{"compound": "TiW(100) [bcc (100)] covered by YNi2(100)", "method": "r²SCAN+rVV10", "W_sep [J/m2]": 3.87, "d_min (film–substrate) [Å]": 2.27, "interfacial contact potential [eV]": 0.15}